Calculated properties

According to r2SCAN, Ca<sub>2</sub>RuO<sub>4</sub> (Cmce, No. 64) has a cell parameter a of 12.52 Å, a b-axis length of 5.287 Å, a unit-cell parameter c of 5.289 Å, a D<sub>calc</sub> of 4.654 g/cm^3 and a nearest-neighbor distance averaged over all atoms of 2.069 Å.
According to PBEsol, Hf<sub>4</sub>ZrC<sub>5</sub> (R-3m, No. 166) (-2.25% (0001) biaxial strain) has a cell parameter a of 3.192 Å, a unit-cell parameter c of 40.51 Å, a D<sub>calc</sub> of 12.05 g/cm^3, a nearest-neighbor distance averaged over all atoms of 2.282 Å, a shortest Hf nearest-neighbour distance of 2.278 Å and a distance from hafnium to the furthest atom in its first coordination sphere of 2.282 Å.
Experiment gives Y2C3 (Pu2C3 type, I-43d) a = 8.233 Å (prepared at 70 kbar, 1300 C, X-ray diffraction) and a density of 5.09 g/cm³ (X-ray density; prepared at 70 kbar, 1300 C, X-ray diffraction). At the PBEsol level, Pu2C3-type Y<sub>2</sub>C<sub>3</sub> (uniaxially strained by -1.5% along [111]) shows a cell parameter a of 8.138 Å, a D<sub>calc</sub> of 5.273 g/cm^3, a nearest-neighbor distance averaged over all atoms of 1.794 Å, a shortest C nearest-neighbour distance of 1.339 Å, a distance from carbon to the furthest atom in its first coordination sphere of 1.339 Å and a mean lateral strain ε<sub>lat</sub> of 0.579 %.
According to PBEsol, HfVN<sub>2</sub> (P-6m2, No. 187) has a cell parameter a of 2.933 Å, a unit-cell parameter c of 5.295 Å, a D<sub>calc</sub> of 10.84 g/cm^3, a nearest-neighbor distance averaged over all atoms of 2.121 Å, a shortest Hf nearest-neighbour distance of 2.210 Å and a distance from hafnium to the furthest atom in its first coordination sphere of 2.210 Å.